DFT results

HSE06 hybrid DFT predicts that a complex of In incorporated on the Hf sublattice and La incorporated on the Hf sublattice (InHf–LaHf) in monoclinic hafnia (charge -1, spin 1/2, about C1 symmetry, nucleus: La with 7 O at 2.24 to 2.48 Å, part of the defect, 4.42 Å from the atom with the most spin) (remark: this charge is never the stable one; the isotropic part lacks core polarization) has a ¹³⁹La isotropic hyperfine coupling constant of 139 MHz and a ¹³⁹La dipolar hyperfine term A_dip (A∥ = A_iso + 2A_dip) of 36.4 MHz.

r2SCAN+rVV10 predicts that the reaction SiHCl2* → SiHCl* + Cl* (decomposition of an adsorbed fragment; the group's Cl moves to a surface Ge atom that is three or more bonds from its site, and its Si atom bonds to a surface Ge atom that is two bonds from its site) at the two atoms of one dimer (Ge-SiHCl2 and Ge-H) on otherwise clean Ge(001)-2×1 (2.56 nm² cell) (remark: a state with two lone dangling bonds may have a lower, spin-polarized form; the reference surface relaxed to a lower form) has a d_Cl-Ge (new bond, final state) of 2.20 Å and a d_Si-Ge (new bond, final state) of 2.45 Å.

DD-PBE0 on HSE06 geometries predicts that a complex of F incorporated on the O sublattice and Mg incorporated on the Ga sublattice (FO–MgGa) in monoclinic gallium(III) oxide (charge +1, spin 1/2, on the O site with 3 Ga at a mean 1.91 Å and the Ga site with 6 O at a mean 2.00 Å, about C1 symmetry, nucleus: O with 2 Ga at 1.92 to 2.11 Å and 1 Mg at 2.13 Å, with the most spin) has an isotropic part of the ¹⁷O hyperfine tensor of -54.2 MHz, an anisotropic part b of the ¹⁷O hyperfine interaction (A∥ = a_iso + 2b) of -131 MHz, a ¹⁷O quadrupole coupling constant of -14.2 MHz and a net unpaired spin inside the atomic Voronoi polyhedron of 0.887 electrons.

ωB97M-V/SMD//B3LYP-D4 predicts that the splitting of the Si–Si linkage in SiH(OH)2-SiH3 (a molecular model of silicon) by the combined action of HF and H3O⁺ in water (reactants plus 3 explicit H2O, preformed etchant complex conc. 1 M, associative mechanism) (remark: this method missed its lab check) has an electronic energy of the pre-reaction complex with respect to the separated reactants of -43.0 kJ/mol, an electronic energy of TS1 (Si–F bond formation and 2 H transfers) relative to the separated reactants of -3.3 kJ/mol, an E_el(INT1, adduct) − E_el(separated reactants) of -18.5 kJ/mol, an E_elec of the Si–Si cleavage transition state TS2 relative to the sum of the isolated reactant energies of 24.5 kJ/mol, an electronic energy of the post-cleavage intermediate Int2 (new ligand on the central atom) relative to the separated-reactant asymptote of 10.2 kJ/mol and an electronic energy of TS3 (3 H transfers) relative to the separated reactants of 24.9 kJ/mol.

r2SCAN+rVV10 predicts that a single Mg adatom at an A step (with a square microfacet) of Cu(111) has a ΔE(terrace → step foot) of -0.492 eV.

HSE06 hybrid DFT predicts that Ir incorporated on the Ga sublattice (IrGa) in zinc-blende gallium arsenide [F-43m] (charge +1, spin 1/2, about C3v symmetry, nucleus: As with 1 Ir at 2.40 Å and 3 Ga at 2.48 Å, 2.4 Å from the atom with the most spin) (remark: sensitive to the k-mesh) has a net unpaired spin inside the atomic Voronoi polyhedron of 0.160 electrons, a s-projected spin magnetization within the atom's PAW sphere of 0.009 electrons and an integrated p spin density inside the atomic PAW sphere of 0.071 electrons.

r2SCAN meta-GGA predicts that an O atom (bonded to 1 In, 1 Ga and 2 Zn; 3.94 Å from the defect) at an O vacancy holding one H (charge +1; as H on metal; the missing O was bonded to 1 In and 2 Zn; nearest metals Zn at 1.9 Å, Zn at 1.9 Å, In at 2.8 Å, Ga at 3.2 Å and Ga at 3.4 Å) in amorphous In-Ga-Zn oxide (In:Ga:Zn = 1:1:2) (remark: not checked against measurements; a learned potential made the glass; without the cell's charged background, about 0.2 eV higher per unit of positive charge; with the core hole its sign may differ) has an initial-state O 1s core-level binding energy shift relative to the O average in the defect-free film of 0.14 eV and an initial-state O 1s core-level binding energy shift relative to the same atom in the defect-free structure of -0.10 eV.

LC-ωPBE-D3(BJ)/SMD//B3LYP-D4 with no outer waters predicts that the binding of the C2H3O2⁻ anion to [La(C2H3O2)(H2O)8]²⁺ yielding [La(C2H3O2)2(H2O)5]⁺ + 3 H2O in water (ligand, in any protonation state: acetate) (remark: the same calculation in ωB97M-V/SMD missed its lab check; the method's mean absolute error on like measurements is 10.4 log units) has a log stability constant (log₁₀ K) at 25 °C of 7.8.

PBEsol ΔSCF on r2SCAN+rVV10 geometries predicts that a Cl atom (no bond to the surface; accepting 3 H bonds from O) of reacted SiH2Cl2 (split into ClH2Si (on O) and Cl (with no bond to the surface)) on AlN(0001) with 0.75 ML OH and 0.25 ML H2O together capping every top Al atom (adsorbed at a surface density of 1.00 × 10¹⁴ per cm²) (remark: not checked against measurements; the slab has an unscreened polarization field; the surface is metastable, as it has a lower form; other products may be lower) has a Cl 2p3/2 binding energy shift relative to Cl bonded to Si in gas-phase SiH2Cl2 of -4.00 eV.

optB86b-vdW predicts that monolayer GaSe-type InS on a polar monolayer of α-In2Se3-type Ga2Se3 (1×1 on 1×1 cells, the polar layer strained to fit, as the polar layer's dipole switches from away from GaSe-type InS to toward it) (remark: not checked against measurements) has a change in the vacuum electrostatic potential offset V_top − V_bottom of 2.038 V and a change in the mean electrostatic potential at GaSe-type InS's atoms relative to the polar layer's of 0.977 V.

rev-vdW-DF2 gives Si3H8 on CoSi2(111), Si-terminated, precovered with acac (3.4 nm⁻²) (1.49 nm² cell, acac: acetylacetonate) (remark: the layer has a lower arrangement that the search missed) a Bader charge on the adsorbate (net) of 0.01 e, a change in work function due to adsorption of 0.07 eV and a highest unscaled harmonic adsorbate frequency ω_max of 2175 1/cm.

r2SCAN meta-GGA predicts that an O atom (bonded to 2 Ga and 1 Zn; 2.67 Å from the defect) at an O vacancy (charge +2; the missing O was bonded to 3 Ga; nearest metals Ga at 2.5 Å, Ga at 3.3 Å, Zn at 3.3 Å, Zn at 3.4 Å and Ga at 3.5 Å) in amorphous Ga-Zn mixed oxide with a molar Ga-to-Zn ratio of 2:1 (remark: such values missed their lab check; a learned potential made the glass; includes a lasting rearrangement of the glass) has an electric quadrupole coupling constant C_Q of the O-17 nucleus of 5.72 MHz and a quadrupolar asymmetry parameter η_Q of 0.40.

harmonic transition-state theory on RPBE//rev-vdW-DF2 predicts that SiH2I2* → SiHI2* + H* on Ni/Si-terminated NiSi(111) with 8.6 preadsorbed CO per nm² (1.16 nm² surface supercell) (remark: the surface itself rearranges; it may split as it lands; the layer rearranges into a higher form than its reference, and a lower one may exist; the barrier may be too low, as DFT didn't follow the whole path; the reactant is unbound in this method, so this means little) has a log10 k_f(200 °C) in s⁻¹ of -17.8, a log10 k_f(300 °C) in s⁻¹ of -12.5 and a log10 k_f(400 °C) in s⁻¹ of -8.8.

PBE0-D3(BJ)/SMD//B3LYP-D4 with no outer waters predicts that the aqueous equilibrium [Cu(NO3)2(H2O)2]⁻ + NO3⁻ ⇌ [Cu(NO3)3]²⁻ + 2 H2O (ligand, in any protonation state: nitrate) (remark: the same calculation in ωB97M-V/SMD missed its lab check; the method's mean absolute error on like measurements is 10.0 log units) has a log stability constant (log₁₀ K) at 25 °C of -0.1.

r2SCAN on HSE06 geometries predicts that a complex of Sc incorporated on the Ga sublattice and a N self-interstitial (Sc_Ga–N_i) in wurtzite gallium nitride [P6_3mc] (charge +2, spin 1/2, about Cs symmetry, nucleus: Ga with 4 N at 1.91 to 2.01 Å, 4.54 Å from the atom with the most spin, mean of 2 alike) (remark: the isotropic part lacks core polarization; in a test radical the isotropic part was over 25% off the all-electron value) has a Fermi contact term for ⁶⁹Ga of 8.65 MHz and a ⁶⁹Ga anisotropic hyperfine parameter b (A∥ = a + 2b) of 1.29 MHz.

optB86b-vdW on r2SCAN geometries predicts that Be impurity in orthorhombic dinickel silicide [Pnma] (element-rich limits at μ_i = μ_i(pure element) or where a vacancy formation energy reaches zero, other compounds neglected) (remark: not checked against measurements) has an activation energy for interstitial diffusion at equilibrium under Ni-rich conditions, referenced to the most stable site of 3.89 eV and an activation energy for interstitial diffusion at equilibrium under Si-rich conditions, referenced to the most stable site of 2.59 eV.